Computed values

compound & symmetry & system & method & remark & net magnetic moment [μB/atom] \\
\hline
W$_3$Pt$_6$CoCu$_2$ & Cmmm & - & DFT-PBEsol & - & 0.20 \\
Nb$_3$CrC$_4$ & Pm$\bar{3}$m & -2% biaxial strain in the (001) plane & DFT-r2SCAN & - & 0.28 \\
TiCr$_3$N$_4$ & Pm$\bar{3}$m & - & DFT-r2SCAN & not the ground state & 1.05 \\
Cs$_2$RhClBr$_5$ & I4mm & - & DFT-HSE06 & - & 0.11 \\
Hf$_3$VP$_4$ & P3m1 & - & WC & - & 0.05 \\
W$_3$Fe & Fm$\bar{3}$m & - & r2SCAN+SOC & not the ground state & 0.55 \\
CoWF$_6$ & R$\bar{3}$ & - & MVS & - & 0.12 \\
CoTeO & P4/nmm & - & DFT-PBEsol & doubtful: the run may have ended in a false, metastable or unconverged electronic or spin state & 0.66 \\
KVF2Cl2 & P4/mmm & - & DFT-HSE06 & - & 0.33 \\
SrMn$_2$P$_2$ & P$\bar{3}$m1 & - & MS0 & - & 1.28 \\
Fe$_7$Co & R$\bar{3}$m & - & DFT-r2SCAN & - & 2.53 \\
Ba$_4$MnZn$_3$Ge$_4$ & I$\bar{4}$2m & - & DFT-r2SCAN & - & 0.39 \\
Zr$_2$VMo & R$\bar{3}$m & - & DFT-PBEsol & - & 0.00 \\
CaNi4O8 & R-3m & +1.5% biaxial strain in the (0001) plane & r2SCAN+SOC & - & 0.15 \\
Cu3Co & Pm-3m & - & DFT-PBEsol & - & 0.31 \\
VGaO$_3$ & R$\bar{3}$ & on the lattice of VAlO3 & DFT-r2SCAN & - & 0.40 \\